Simulation summary

We ran ωB97M-V//r2SCAN+rVV10 on the reaction GeCl2(g) → GeCl2* (addition to dangling bonds; the Ge atom bridges the two sites) at two neighbouring rebonded atoms at a step's foot (bare Si and bare Si) on H-covered Si(001)-(2×1) with rebonded SB step edges, apart from the reacting sites (4.73 nm² cell) (remark: r2SCAN+rVV10 missed its lab check on barriers; no saddle was found; other bonds change too) and found that its activation barrier (from the adsorbed state) is 0.66 eV. We ran rev-vdW-DF2//r2SCAN+rVV10 on the etch step (*O)2SiF(OH) + HCl(g) → (*O)SiClF(OH) + *OH (HCl breaking the Si-O back bond) on OH-covered amorphous SiO₂ (4.1 nm⁻²) (at a site where one Si atom starts bonded to F at 1.59, O at 1.59, O at 1.61, O at 1.63 Å, 1.45 nm² cell) (remark: r2SCAN+rVV10 missed its lab check on barriers; one patch of a glass that a learned potential made; one site of one small amorphous model; the reference surface relaxed to a lower form; the surface is metastable, as it has a lower form) and found that its activation barrier (from the adsorbed state) is 1.37 eV, its transition-state energy (relative to the separated reactants) is 0.90 eV and its reverse barrier is 0.51 eV. When the reaction SiH2Cl2(g) → SiH2Cl* + Cl* (dissociative adsorption) at the two atoms of one dimer (bare Ge and bare Ge) on H-terminated Si₀.₅Ge₀.₅(001)-(2×1) apart from the reaction site, pseudomorphically strained to Si (−2.0%) (2.36 nm² cell) is calculated with HSE06-D3(BJ)//r2SCAN+rVV10 (remark: r2SCAN+rVV10 missed its lab check on barriers; one random arrangement of the alloy), the activation barrier (from the adsorbed state) is 0.44 eV, the transition-state energy (relative to the separated reactants) is -0.15 eV, the reverse barrier is 1.61 eV and the overall barrier (largest rise from any state to a later one) is 0.44 eV. When the reaction C6H4N3* + H2 → benzotriazole + H* at a full inhibitor layer of benzotriazole (bound by benzotriazole + NH2* → C6H4N3* + NH3; 3.4 per nm²) on amorphous Si₃N₄, surface groups: 4.3 NH₂/nm² + 4.3 NH/nm² (1.16 nm² cell) is calculated with r2SCAN+rVV10 (remark: this method missed its lab check on layers' densities and losses; its edge-sharing tetrahedra may be unusually reactive; one patch of a glass that a learned potential made; the slab has a lower form), the activation barrier (from the adsorbed state) is 2.35 eV, the transition-state energy (relative to the separated reactants) is 2.23 eV, the reaction energy (from the separated reactants to the adsorbed products) is 0.20 eV, the reaction energy (from the separated reactants to the separated products) is 1.20 eV and the desorption energy of the gaseous product is 1.01 eV.